First-principles data

According to HSE06 hybrid DFT, FeIr4Cd3 in P4/mmm has a volume of 15.7 Å3/atom. At the rev-vdW-DF2 level, Ga₄Se₃S in P3m1 shows a volume of 24.1 Å3/atom. According to DFT-LDA, Si₄Ge₃Sn in Pmm2 has a volume of 22.0 Å3/atom. At the DFT (PBEsol) level, CsLuCl2Br2 in R3m shows a volume of 32.4 Å3/atom.